{"formula": "Ir2CuPd", "sg": "F222", "xc": "DFT-HSE06", "remark": "doubtful", "energy of mixing from IrCu and IrPd in the I41/amd structure [meV/atom]": -56.32}